Calculated properties

gas-phase reaction HfCpCl3 + Si(NH2)(OSiH3)3 → Hf(NHSi(OSiH3)3)CpCl2 + HCl, second reactant: a molecular model of an amino group on oxide; surface modeled: silicon oxynitride by ωB97M-V//ωB97X-D3(BJ) (remark: not checked against measurements; the new group bends back onto the metal, which a surface may not allow) => ΔH of reaction at 298 K 42.8 kJ mol⁻¹, Gibbs free energy of reaction at 100 °C and 1 bar 75.7 kJ mol⁻¹, Gibbs free energy of reaction at 200 °C and 1 bar 84.3 kJ mol⁻¹, Gibbs free energy of reaction at 300 °C and 1 bar 92.9 kJ mol⁻¹, Gibbs free energy of reaction at 400 °C and 1 bar 101.3 kJ mol⁻¹
gas-phase protolysis MoH2(EtCp)2 + HI → MoH(EtCp)2I + H2 by PW6B95-D3(BJ)//ωB97X-D3(BJ) (remark: the same calculation in ωB97M-V missed its lab check on transition metals' reaction enthalpies) => ΔH of reaction at 298 K -91.7 kJ mol⁻¹
vapor-phase ligand metathesis of Ti(CH<sub>3</sub>)<sub>2</sub>Cl<sub>2</sub> with Al(CH<sub>3</sub>)<sub>3</sub> giving Ti(CH<sub>3</sub>)<sub>3</sub>Cl and Al(CH<sub>3</sub>)<sub>2</sub>Cl by PBE0-D3(BJ)//ωB97X-D3(BJ) (remark: not checked against measurements) => ΔH of reaction at 298 K 20.3 kJ mol⁻¹
the gas-phase protolysis Pt(NH2)F5 + NH3 → Pt(NH2)2F4 + HF by PW6B95-D3(BJ)//ωB97X-D3(BJ) (remark: the same calculation in ωB97M-V missed its lab check on transition metals' reaction enthalpies; spin-contaminated; a species has a lower, rearranged form; strong spin-orbit coupling is left out) => ΔH of reaction at 298 K -120.3 kJ mol⁻¹
the gas-phase ligand exchange TaH3Cl2 + BH3 → TaH4Cl + BH2Cl by r2SCAN-D4//ωB97X-D3(BJ) (remark: not checked against measurements) => ΔH of reaction at 298 K 112.4 kJ mol⁻¹
vapor-phase ligand metathesis of W(CH<sub>3</sub>)F<sub>5</sub> with Al(CH<sub>3</sub>)<sub>3</sub> giving W(CH<sub>3</sub>)<sub>2</sub>F<sub>4</sub> and Al(CH<sub>3</sub>)<sub>2</sub>F by CCSD(T)//ωB97X-D3(BJ) (remark: not checked against measurements) => ΔH of reaction at 298 K -88.4 kJ mol⁻¹
gas-phase reaction HfCl<sub>4</sub> + PH<sub>3</sub> → Hf(PH<sub>2</sub>)Cl<sub>3</sub> + HCl by CCSD(T)//ωB97X-D3(BJ) (remark: the same calculation in ωB97M-V missed its lab check on transition metals' reaction enthalpies) => ΔH of reaction at 298 K 143.6 kJ mol⁻¹
vapor-phase abstraction reaction of Ta(CH<sub>3</sub>)<sub>3</sub>Cl<sub>2</sub> with oxygen atoms producing Ta(CH<sub>2</sub>)(CH<sub>3</sub>)<sub>2</sub>Cl<sub>2</sub> and OH by r2SCAN-D4//ωB97X-D3(BJ) (remark: the same calculation in ωB97M-V missed its lab check on transition metals' reaction enthalpies) => ΔH of reaction at 298 K -47.6 kJ mol⁻¹